Calculated properties

Task: estimate the RPBE on r2SCAN geometries result for diffusion of interstitial copper in RuSi [Pm-3m] (remark: not checked against measurements).
Answer: migration barrier in all three dimensions 0.55 eV and formation energy of the highest transition state for Cu migration, referenced to bulk Cu 6.51 eV